Computed values

When a (11-20) film of MoC (about 7 Å thick) is calculated with DFT (r2SCAN), the density of states within about 0.2 eV of the Fermi energy is 0.428 states/eV per atom.